formula; case; method; remark; result
amorphous ternary oxide containing gallium and zinc in a mole ratio of 1 to 5; "Zn atom (bonded to 4 O; to 3 O without the defect; 2.37 Å from the defect) at an O vacancy (charge +2; the missing O was bonded to 4 Zn; nearest metals Zn at 2.1 Å, Zn at 2.4 Å, Zn at 2.6 Å, Zn at 3.0 Å and Ga at 3.2 Å)"; r²SCAN; "such values missed their lab check; a learned potential made the glass; includes a lasting rearrangement of the glass"; "C_Q(⁶⁷Zn) 22.9 MHz; quadrupolar asymmetry parameter ηQ 0.67"
amorphous indium gallium zinc oxide with an atomic ratio of In:Ga:Zn = 1:1:4; "Zn atom (bonded to 4 O; 3.64 Å from the defect) (the higher in coupling of 2 such) at interstitial H (charge -1; as a hydroxyl; nearest metals Ga at 2.4 Å, Ga at 2.6 Å, Ga at 2.6 Å, Zn at 2.7 Å and Zn at 2.8 Å)"; HSE06 on r²SCAN geometries; "such values missed their lab check; a learned potential made the glass; it may ionize in a larger cell; metals trap two of the electrons, and in HSE06 such forms are almost never as stable as charge +1; includes a lasting rearrangement of the glass; the sign means little, as η is near 1"; C_Q(⁶⁷Zn) 27.2 MHz
amorphous ternary oxide containing indium and zinc in a mole ratio of 1 to 1; "Zn atom (bonded to 4 O; 3.28 Å from the defect) at an O vacancy holding two H (charge +2; as one H on metal and a hydroxyl; the missing O was bonded to 3 In; nearest metals In at 1.9 Å, In at 2.3 Å, In at 2.7 Å, Zn at 3.3 Å and Zn at 3.4 Å)"; LAK on r²SCAN geometries; "such values missed their lab check; a learned potential made the glass; includes a lasting rearrangement of the glass"; C_Q(⁶⁷Zn) 32.3 MHz
amorphous ternary oxide containing gallium and zinc in a mole ratio of 2 to 1; "Zn atom (bonded to 4 O; 3.22 Å from the defect) at interstitial H (charge -1; as a hydroxyl; nearest metals Ga at 2.5 Å, Ga at 2.5 Å, Ga at 2.6 Å, Ga at 3.0 Å and Ga at 3.1 Å)"; r²SCAN; "such values missed their lab check; a learned potential made the glass; metals trap two of the electrons; includes a lasting rearrangement of the glass"; "C_Q(⁶⁷Zn) -27.4 MHz; quadrupolar asymmetry parameter ηQ 0.68"
amorphous ternary oxide containing gallium and zinc in a mole ratio of 1 to 2; Zn atom (bonded to 4 O at 1.87 to 2.09 Å) (the lower in coupling of 2 such), defect-free, melt-quenched sample 3; LAK on r²SCAN geometries; "such values missed their lab check; a learned potential made the glass; the sign means little, as η is near 1"; C_Q(⁶⁷Zn) 20.9 MHz
amorphous In-Zn oxide (In:Zn = 1:5); "Zn atom (neighbours O at 1.89 and 1.89 Å; H at 1.60 Å; nearest metal Zn at 2.81 Å; 1.6 Å from the defect) at an O vacancy holding two H (charge 0; as two H on metals; the missing O was bonded to 2 In and 2 Zn; nearest metals Zn at 1.9 Å, In at 2.2 Å, In at 2.5 Å, Zn at 2.7 Å and Zn at 3.6 Å)"; r²SCAN; "such values missed their lab check; a learned potential made the glass"; "C_Q(⁶⁷Zn) 54.2 MHz; quadrupolar asymmetry parameter ηQ 0.29"
amorphous indium gallium zinc oxide with an atomic ratio of In:Ga:Zn = 1:2:1; "Zn atom (bonded to 4 O; 3.69 Å from the defect) at interstitial H (charge -1; as H on metal; nearest metals Ga at 1.6 Å, Ga at 2.7 Å, Ga at 2.9 Å, Zn at 3.2 Å and Zn at 3.4 Å)"; LAK on r²SCAN geometries; "such values missed their lab check; a learned potential made the glass; usually not the lowest form at this charge"; C_Q(⁶⁷Zn) 12.2 MHz
amorphous In-Ga-Zn oxide (In:Ga:Zn = 1:4:1); "Zn atom (bonded to 4 O; 3.55 Å from the defect) at an O vacancy (charge +2; the missing O was bonded to 1 In, 1 Ga and 1 Zn; nearest metals Ga at 2.0 Å, Zn at 2.3 Å, In at 2.8 Å, Ga at 3.1 Å and Zn at 3.1 Å)"; HSE06 on r²SCAN geometries; "such values missed their lab check; a learned potential made the glass; includes a lasting rearrangement of the glass; the sign means little, as η is near 1"; C_Q(⁶⁷Zn) -20.9 MHz
amorphous indium gallium zinc oxide with an atomic ratio of In:Ga:Zn = 4:2:3; "Zn atom (bonded to 4 O; 3.68 Å from the defect) at an O vacancy holding one H (charge -1; as H on metal; the missing O was bonded to 1 In, 1 Ga and 1 Zn; nearest metals Ga at 1.8 Å, Zn at 2.5 Å, In at 2.6 Å, Zn at 3.0 Å and In at 3.5 Å)"; r²SCAN; "such values missed their lab check; a learned potential made the glass; it may ionize in a larger cell; metals trap two of the electrons, and in HSE06 such forms are almost never as stable as charge +1"; "C_Q(⁶⁷Zn) 25.8 MHz; quadrupolar asymmetry parameter ηQ 0.43"
amorphous indium gallium zinc oxide with an atomic ratio of In:Ga:Zn = 2:1:2; Zn atom (bonded to 4 O at 1.91 to 2.01 Å), defect-free, melt-quenched sample 6; r²SCAN with semicore states; "such values missed their lab check; a learned potential made the glass"; C_Q(⁶⁷Zn) 22.7 MHz
amorphous ternary oxide containing indium and zinc in a mole ratio of 1 to 3; "Zn atom (bonded to 4 O; 2.32 Å from the defect) at interstitial H (charge +1; as a hydroxyl; nearest metals Zn at 2.3 Å, Zn at 2.4 Å, In at 2.7 Å, Zn at 2.9 Å and Zn at 3.2 Å)"; LAK on r²SCAN geometries; "such values missed their lab check; a learned potential made the glass; includes a lasting rearrangement of the glass"; C_Q(⁶⁷Zn) 33.1 MHz
amorphous ternary oxide containing indium and zinc in a mole ratio of 2 to 1; "Zn atom (bonded to 4 O; 1.91 Å from the defect) at an O vacancy (charge 0; the missing O was bonded to 1 In and 3 Zn; nearest metals Zn at 1.9 Å, In at 2.2 Å, Zn at 2.3 Å, Zn at 2.3 Å and In at 3.3 Å)"; LAK on r²SCAN geometries; "such values missed their lab check; a learned potential made the glass; includes a lasting rearrangement of the glass"; C_Q(⁶⁷Zn) 20.1 MHz
amorphous In-Zn oxide (In:Zn = 1:2); "Zn atom (bonded to 4 O; 3.86 Å from the defect) at interstitial H (charge -1; as H on metal; nearest metals Zn at 1.6 Å, In at 2.2 Å, Zn at 2.4 Å, Zn at 3.1 Å and In at 3.3 Å)"; LAK on r²SCAN geometries; "such values missed their lab check; a learned potential made the glass; usually not the lowest form at this charge"; C_Q(⁶⁷Zn) -29.1 MHz
amorphous phase of InGaZnO₄ (3 K/ps quench); Zn atom (bonded to 5 O at 1.96 to 2.23 Å), defect-free, melt-quenched sample 6; LAK on r²SCAN geometries; "such values missed their lab check; a learned potential made the glass"; C_Q(⁶⁷Zn) -14.9 MHz
amorphous indium gallium zinc oxide with an atomic ratio of In:Ga:Zn = 2:3:1; "Zn atom (bonded to 4 O; 3.52 Å from the defect) at an O vacancy (charge 0; the missing O was bonded to 2 In and 2 Ga; nearest metals Ga at 1.6 Å, In at 2.0 Å, In at 2.2 Å, Ga at 2.2 Å and Zn at 3.5 Å)"; LAK on r²SCAN geometries; "such values missed their lab check; a learned potential made the glass"; C_Q(⁶⁷Zn) 29.0 MHz
amorphous ternary oxide containing gallium and zinc in a mole ratio of 1 to 1; Zn atom (bonded to 4 O at 1.89 to 2.21 Å), defect-free, melt-quenched sample 4; r²SCAN with semicore states; "such values missed their lab check; a learned potential made the glass"; C_Q(⁶⁷Zn) -35.6 MHz
amorphous indium gallium zinc oxide with an atomic ratio of In:Ga:Zn = 3:1:2; "Zn atom (bonded to 4 O; 3.25 Å from the defect) at an O vacancy holding one H (charge +1; as H on metal; the missing O was bonded to 1 In and 2 Zn; nearest metals Zn at 1.9 Å, Zn at 2.0 Å, In at 2.1 Å, In at 3.3 Å and Ga at 3.4 Å)"; LAK on r²SCAN geometries; "such values missed their lab check; a learned potential made the glass"; C_Q(⁶⁷Zn) -31.5 MHz
amorphous indium gallium zinc oxide with an atomic ratio of In:Ga:Zn = 2:1:3; Zn atom (bonded to 4 O at 1.92 to 2.00 Å), defect-free, melt-quenched sample 7; r²SCAN with semicore states; "such values missed their lab check; a learned potential made the glass"; C_Q(⁶⁷Zn) -13.8 MHz
amorphous indium gallium zinc oxide with an atomic ratio of In:Ga:Zn = 5:1:6; "Zn atom (bonded to 4 O; 3.48 Å from the defect) at interstitial H (charge -1; as H on metal; nearest metals In at 1.8 Å, Ga at 2.2 Å, Zn at 2.6 Å, Zn at 2.7 Å and Ga at 2.9 Å)"; HSE06 on r²SCAN geometries; "such values missed their lab check; a learned potential made the glass; usually not the lowest form at this charge; the sign means little, as η is near 1"; C_Q(⁶⁷Zn) 27.6 MHz
amorphous indium gallium zinc oxide with an atomic ratio of In:Ga:Zn = 3:2:1; "Zn atom (bonded to 4 O; to 5 O without the defect; 3.47 Å from the defect) at an O vacancy holding one H (charge -1; as H on metal; the missing O was bonded to 1 In and 2 Ga; nearest metals Ga at 1.8 Å, In at 2.4 Å, Ga at 2.8 Å, In at 3.4 Å and Ga at 3.5 Å)"; r²SCAN; "such values missed their lab check; a learned potential made the glass; it may ionize in a larger cell; metals trap two of the electrons, and in HSE06 such forms are almost never as stable as charge +1"; "C_Q(⁶⁷Zn) -26.5 MHz; quadrupolar asymmetry parameter ηQ 0.77"
amorphous indium gallium zinc oxide with an atomic ratio of In:Ga:Zn = 4:1:1; "Zn atom (bonded to 4 O; 3.93 Å from the defect) at interstitial H (charge +1; as a hydroxyl; nearest metals In at 2.5 Å, In at 2.5 Å, In at 2.8 Å, In at 3.0 Å and In at 3.3 Å)"; HSE06 on r²SCAN geometries; "such values missed their lab check; a learned potential made the glass"; C_Q(⁶⁷Zn) 25.0 MHz
amorphous In-Ga-Zn oxide (In:Ga:Zn = 1:3:6); "Zn atom (bonded to 4 O; 3.52 Å from the defect) at an O vacancy holding one H (charge +1; as H on metal; the missing O was bonded to 1 Ga and 3 Zn; nearest metals Zn at 1.7 Å, Zn at 2.1 Å, Ga at 2.7 Å, Zn at 2.7 Å and Ga at 3.5 Å)"; LAK on r²SCAN geometries; "such values missed their lab check; a learned potential made the glass"; C_Q(⁶⁷Zn) 20.5 MHz
amorphous ternary oxide containing gallium and zinc in a mole ratio of 5 to 1; "Zn atom (neighbours O at 1.99, 2.01, 2.04, 2.06 and 2.36 Å; nearest metal Ga at 2.97 Å; 3.09 Å from the defect) at interstitial H (charge +1; as a hydroxyl; nearest metals Ga at 2.4 Å, Ga at 2.4 Å, Ga at 2.5 Å, Ga at 2.9 Å and Zn at 3.1 Å)"; r²SCAN; "such values missed their lab check; a learned potential made the glass"; "C_Q(⁶⁷Zn) 12.0 MHz; quadrupolar asymmetry parameter ηQ 0.23"
amorphous In-Ga-Zn oxide (In:Ga:Zn = 1:1:2); Zn atom (bonded to 4 O at 1.90 to 2.05 Å) (the higher in coupling of 2 such), defect-free, quenched sample 7; LAK on r²SCAN geometries; "such values missed their lab check; a learned potential made the glass"; C_Q(⁶⁷Zn) 20.6 MHz
amorphous indium gallium zinc oxide with an atomic ratio of In:Ga:Zn = 3:1:1; "Zn atom (bonded to 4 O; to 3 O without the defect; 3.65 Å from the defect) at an O vacancy (charge +2; the missing O was bonded to 3 In and 1 Zn; nearest metals In at 2.5 Å, In at 2.6 Å, Zn at 2.7 Å, In at 2.9 Å and In at 3.4 Å)"; HSE06 on r²SCAN geometries; "such values missed their lab check; a learned potential made the glass"; C_Q(⁶⁷Zn) -25.6 MHz